{"formula": "I41/amd GdVO4(100) on Pmn21 AgCd2GaS4(100)", "xc": "r2SCAN+rVV10", "separation work [J/m2]": 0.59, "d_min (film–substrate) [Å]": 2.28, "interfacial dipole shift [eV]": -0.29}
{"formula": "GaSb/InAs1−xSbx (x = 0.3125) heterostructure grown on GaSb(001)", "xc": "HSE06 + spin-orbit coupling", "remark": "a layer has next to no gap", "valence band discontinuity ΔE_v (positive if higher in GaSb) [eV]": 0.214, "calculated band gap of GaSb [eV]": 0.589}
{"formula": "film of V2C on AlGaAs2 (001)", "xc": "r2SCAN with HSE06 band edges", "remark": "this method failed its lab check", "electron barrier height [eV]": 0.81, "hole barrier height [eV]": 0.93}
{"formula": "HfW2 (110) on ScAuSn (110)", "xc": "r2SCAN+rVV10", "remark": "this method failed a lab check: work of separation", "separation work [J/m2]": 3.46}
{"formula": "GaN/a-Ga0.6Pr0.4O0.91N0.39 interface", "xc": "r2SCAN with hybrid band edges", "remark": "a learned potential made the glass; 4f levels left out", "valence band discontinuity (hole barrier) [eV]": 0.022}
{"formula": "ZrSi2 (021) on NiS (11-20)", "xc": "r2SCAN+rVV10", "separation work [J/m2]": 2.19, "d_min (film–substrate) [Å]": 2.12, "CPD [eV]": -0.80}
{"formula": "Ca (111)/MoN (0001) interface", "xc": "r2SCAN+rVV10", "interfacial distance [Å]": 1.39}
{"formula": "CdSiAs2 (101)/Rh2S3 (100) heterointerface", "xc": "r2SCAN+rVV10 with HSE06 band edges", "valence band discontinuity ΔE_v (positive if higher in CdSiAs2) [eV]": 0.27, "conduction band discontinuity ΔE_c (positive if higher in CdSiAs2) [eV]": 0.58}
{"formula": "amorphous-SiO2/mostly crystalline HfO2 interface with an oxide layer of Pr and Ti in a 50:50 ratio at a dose of 3.6×10¹⁴ cations per cm²", "xc": "DFT-r2SCAN", "remark": "a learned potential made the glass; this method failed its lab check", "threshold voltage shift ΔV_th [V]": -0.266, "thickness increment Δt [Å]": 1.353, "energy per cation with respect to the bulk crystalline oxide [eV]": -0.273}
{"formula": "P63/mmc Nb2GaC(10-10) on F-43m CdTe(110)", "xc": "r2SCAN+rVV10", "d_min (film–substrate) [Å]": 2.60, "interfacial dipole shift [eV]": -0.10}
{"formula": "In0.25Al0.75As0.8125P0.1875/AlxGa1−xAs (x = 0.1875) heterostructure grown on GaAs(001)", "xc": "HSE06 + spin-orbit coupling", "conduction band discontinuity ΔE_c (positive if higher in Al0.1875Ga0.8125As) [eV]": -0.002, "valence band discontinuity ΔE_v (positive if higher in In0.25Al0.75As0.8125P0.1875) [eV]": -0.319, "calculated band gap of In0.25Al0.75As0.8125P0.1875 [eV]": 1.855, "calculated band gap of Al0.1875Ga0.8125As [eV]": 1.534}
{"formula": "W (110)/tetragonal zirconia-type ZrO2 (101) interface", "xc": "r2SCAN+rVV10", "remark": "this method failed a lab check: a work of adhesion's change between two substrates", "ideal work of separation (W_sep) [J/m2]": 1.79, "interfacial work of adhesion (bounded above by 2γ of the metal) [J/m2]": 1.79, "Young's contact angle [deg]": 123}
{"formula": "C2/c Ta2O5(100) on Pmc21 AlInN2(010) [wurtzite (10-10)]", "xc": "r2SCAN+rVV10 with HSE06 band edges", "valence band discontinuity ΔE_v (positive if higher in Ta2O5) [eV]": -1.51, "conduction band discontinuity ΔE_c (positive if higher in Ta2O5) [eV]": 0.66}
{"formula": "film of Er2Pt on SiGe (110)", "xc": "r2SCAN with HSE06 band edges", "remark": "this method failed its lab check; 4f levels left out", "electron barrier height [eV]": 0.67, "hole barrier height [eV]": 0.37}
{"formula": "1L-MoS2/a-La0.5Ti0.5O1.07N0.46 interface", "xc": "r2SCAN with hybrid band edges", "remark": "a learned potential made the glass; this method failed its lab check", "conduction band discontinuity (La0.5Ti0.5O1.07N0.46 relative to MoS2) [eV]": 2.257, "valence band discontinuity (hole barrier) [eV]": -0.528}
{"formula": "Sc (10-10)/1L-WSe2 junction", "xc": "r2SCAN+rVV10 with HSE06 band edges", "remark": "the sheet didn't stay whole; this method failed a lab check: a barrier's change between two contacts, against spectra", "electron barrier height [eV]": 0.83, "hole barrier height [eV]": 0.919}
{"formula": "Pt3Sn (111)/β-gallia-type Ga2O3 (100) interface", "xc": "r2SCAN+rVV10", "remark": "this method failed a lab check: a work of adhesion's change between two substrates", "ideal work of separation (W_sep) [J/m2]": 0.75, "interfacial work of adhesion (bounded above by 2γ of the metal) [J/m2]": 0.75, "Young's contact angle [deg]": 124}
{"formula": "crystalline TaWC2 on top of a-Al2O3, with 2 O/nm² at the interface", "xc": "r2SCAN with HSE06 band edges", "remark": "a learned potential made the glass; doubtful", "hole barrier height [eV]": 3.426}
{"formula": "film of MgRh on α-Ga2O3 (11-20)", "xc": "r2SCAN with HSE06 band edges", "remark": "this method failed its lab check", "electron barrier height [eV]": 2.05, "hole barrier height [eV]": 2.57}
{"formula": "crystalline Mo3Y on amorphous ZrO2", "xc": "r2SCAN with HSE06 band edges", "remark": "a learned potential made the glass; doubtful", "hole barrier height [eV]": 4.319}
{"formula": "4H-SiC/a-La0.8Be0.2O1.4 interface", "xc": "DFT-r2SCAN", "remark": "a learned potential made the glass", "insulator density [g cm⁻³]": 5.790, "ion-clamped dielectric constant of the insulator": 4.056}
{"formula": "PtSi (100) on KAs (001)", "xc": "r2SCAN+rVV10", "remark": "this method failed a lab check: work of separation", "separation work [J/m2]": 0.93}
{"formula": "I4/mmm Ba2ZnN2(001) on Fd-3m Ge(100)", "xc": "r2SCAN+rVV10 with HSE06 band edges", "valence band discontinuity ΔE_v (positive if higher in Ba2ZnN2) [eV]": -1.08, "conduction band discontinuity ΔE_c (positive if higher in Ba2ZnN2) [eV]": -0.57}
{"formula": "ZnSnAs2 (100) on HfSe3 (101)", "xc": "r2SCAN+rVV10", "separation work [J/m2]": 0.72, "d_min (film–substrate) [Å]": 2.40, "interfacial dipole shift [eV]": -0.33}
{"formula": "Ca0.5Pb0.5Hf0.5Sn0.5O3/PbTiO3 on PbTiO3(001)", "xc": "a dielectric-dependent hybrid + spin-orbit coupling", "remark": "this method failed a lab check: barrier for electrons", "conduction band discontinuity ΔE_c (positive if higher in PbTiO3) [eV]": -1.912}
{"formula": "Co2Si on c-BN(001)", "xc": "r2SCAN with HSE06 band edges", "remark": "this method failed its lab check", "electron barrier height [eV]": 3.48, "hole barrier height [eV]": 2.30}
{"formula": "HgCdTe2 (112) [zincblende (110)]/CdZnTe2 (112) [zincblende (110)] heterointerface, fit 4", "xc": "DFT-HSE06", "remark": "not checked against measurements", "valence band discontinuity ΔE_v (positive if higher in HgCdTe2) [eV]": 0.15, "conduction band discontinuity ΔE_c (positive if higher in HgCdTe2) [eV]": -0.93}
{"formula": "Fm-3m Ir2P(100) on P-6m2 MoP(0001)", "xc": "r2SCAN+rVV10", "separation work [J/m2]": 6.21, "d_min (film–substrate) [Å]": 2.54, "CPD [eV]": 1.11}
{"formula": "P4/nmm AgLaOS(001) on P-3m1 Ba5Ta4O15(0001)", "xc": "r2SCAN+rVV10", "separation work [J/m2]": 0.93, "d_min (film–substrate) [Å]": 2.35, "interfacial dipole shift [eV]": 1.77}
{"formula": "P63/mmc Ti2AlN(10-10) on R-3m MgCN2(01-12)", "xc": "r2SCAN+rVV10", "d_min (film–substrate) [Å]": 2.18, "interfacial dipole shift [eV]": 1.16}
{"formula": "P63/mmc Dy(0001) on R-3m Bi2Se3(0001)", "xc": "r2SCAN+rVV10", "remark": "this method failed a lab check: work of separation", "separation work [J/m2]": 2.29}
{"formula": "BaNb4O6 (001) on hexagonal Si3N4 (10-10)", "xc": "r2SCAN+rVV10", "d_min (film–substrate) [Å]": 1.62, "interfacial dipole shift [eV]": -2.82}